{"compound": "ZrNi2Ge3", "space_group": "#139", "system": "Sn-on-Ge substitution (Sn_Ge) (7-fold site), sublattice concentration 1/12", "method": "hybrid DFT (HSE06)", "substitution energy [eV]": 0.5}
{"compound": "Pt4Cu3Al", "space_group": "#12", "system": "Au-on-Pt substitution (Au_Pt), sublattice concentration 1/16", "method": "optPBE-vdW", "remark": "doubtful: it includes the strain energy of another functional's geometry", "substitution energy [eV]": 0.4}